DFT results

Calculations on C24H16F4I2N2 in P-1, No. 2 (uniaxial strain ∥ [010]: +2.4%, transverse dimensions constant) with rVV10 (remark: doubtful) yield a mean electron effective mass of 6.31 m_e.
Calculations on Y4S3O4 in Amm2, No. 38 (at 1.5 GPa) with SCAN yield a mean electron effective mass of 0.39 m_e.
With DFT (LDA), we obtain for Na3CrH6 in C2/m, No. 12 (biaxial ε∥ = -1.5%, (001) plane) a mean electron effective mass of 0.91 m_e.
With DFT-r2SCAN, we obtain for NaBaSrO6At in F-43m a mean electron effective mass of 0.47 m_e.
Calculations on PbBi2Te2Se2 in P2/m, No. 10 (uniaxial strain ∥ [100]: +3%, transverse dimensions constant) with revTPSS yield a mean electron effective mass of 0.21 m_e.
With rev-vdW-DF2, we obtain for SnH4 in I-43m (remark: doubtful: two programs disagree under rev-vdW-DF2) a mean electron effective mass of 1.75 m_e.
Calculations on C8H6Se2 in P21/c, No. 14 (with the lattice vectors of C8H6S2) with TASK (remark: doubtful) yield a mean electron effective mass of 2.34 m_e.
With DFT (LDA), we obtain for BaPdS2 in Cmcm, No. 63 (biaxial ε∥ = -1%, (001) plane) a mean electron effective mass of 0.56 m_e.
Calculations on Al4SnGeTe2 in I-4, No. 82 (ε_[110] = +1.2%, uniaxial) with DFT-HSE06 yield a mean electron effective mass of 0.20 m_e.
With DFT-PBEsol, we obtain for In2GeF6 in C2/m a mean electron effective mass of 0.51 m_e.
With TASK, we obtain for PbZn3Se2Te2 in Pmm2 (on the lattice of CdZn3Se2Te2) (remark: doubtful) a mean electron effective mass of 0.30 m_e.
With GFN1-xTB (tight binding), we obtain for ScB3N4 in Amm2 (remark: doubtful) a mean electron effective mass of 9.27 m_e.
With DFT-r2SCAN, we obtain for LuBiO4 in I41/amd a mean electron effective mass of 0.23 m_e.
Calculations on AlBiO3 in C2/m, No. 12 with DFT (LDA) yield a mean electron effective mass of 0.75 m_e.
Calculations on NaScAg2Cl6 in R3, No. 146 (at 6 GPa) with DFT-PBEsol (remark: doubtful) yield a mean electron effective mass of 2.39 m_e.
With SOGGA11, we obtain for GaBr2 in C2/m, No. 12 a mean electron effective mass of 0.59 m_e.
Calculations on Pb3O4 in Pbam (-1% biaxial strain in the (001) plane) with HSE12s yield a mean electron effective mass of 0.47 m_e.
Calculations on C6H4S4 in P21/c, No. 14 (at 6 GPa) with HSE06+D3(BJ) yield a mean electron effective mass of 0.92 m_e.
Calculations on MgGa2SnN4 in Pmm2, No. 25 with HLE17 yield a mean electron effective mass of 0.17 m_e.
Calculations on N in P63/mmc, No. 194 with TASK (remark: doubtful: the differences between the cells may be largely numerical noise or rounding) yield a mean electron effective mass of 2.89 m_e.
Calculations on TiRuAl2 in F-43m, No. 216 (biaxial ε∥ = +0.75%, (111) plane) with DFT (LDA) yield a mean electron effective mass of 0.39 m_e.
With rev-vdW-DF2, we obtain for C2HgN2S2 in C2/m, No. 12 a mean electron effective mass of 0.90 m_e.
With DFT-PBEsol, we obtain for Cd4Se3Te in Cm, No. 8 (biaxial ε∥ = +2.4%, (100) plane) a mean electron effective mass of 0.04 m_e.
Calculations on Ga4SnSb2Se in I-42m, No. 121 with HSE12s yield a mean electron effective mass of 0.04 m_e.
With TASK, we obtain for Hf4SnS9Se in P3m1, No. 156 a mean electron effective mass of 0.59 m_e.
Calculations on Sr2MgSe3 in P-3m1 with WC yield a mean electron effective mass of 0.40 m_e.
With DFT-HSE06, we obtain for 36H-SiC (+4.5% shear, axes [0001] and [11-20]) a mean electron effective mass of 0.51 m_e. In experiments on unstrained SiC (α, wurtzite, P63mc), the electron mass is 0.6 m_e.
Calculations on RbGeCl3 in R-3, No. 148 with DFT-HSE06 yield a mean electron effective mass of 0.92 m_e.
Calculations on Sr2La2ZnW2O12 in R-3m, No. 166 with DFT-r2SCAN yield a mean electron effective mass of 1.85 m_e.
With DFT-r2SCAN, we obtain for vacancy-ordered double perovskite Rb2SeBr6 in Fm-3m (at 4 GPa) a mean electron effective mass of 0.28 m_e.
With DFT-PBEsol, we obtain for CuScSe2 in P3m1, No. 156 a mean electron effective mass of 0.64 m_e.
With DFT-HSE06, we obtain for SrSnS2 in Pmc21, No. 26 a mean electron effective mass of 0.12 m_e.